Computed values

cubic HfTaW4 [F-43m, No. 216] by r²SCAN -> density of states within about 0.2 eV of the Fermi level 0.417 states/eV per atom
LiLaTiNbO6 [F-43m] by GGA-PBEsol -> density of states within about 0.2 eV of the Fermi level 0.207 states/eV per atom